When Mo on the vanadium site (Mo_V) in cubic VZn7 [Fm-3m, #225] (site fraction 1/4) is calculated with AM05 (remark: doubtful), the density of states N(E) averaged over approximately E_F ± 0.4 eV is 0.372 states/eV per atom.